Computed values

Zn₁₁SnTe₈Se₄ (P1, No. 1) / DFT-r2SCAN / high-frequency dielectric constant ε∞ (r2SCAN) 8.16
Ir₂SnTe (101̄0) surface (P6̄m2, No. 187) / DFT-r2SCAN / E_surf 0.9 J/m2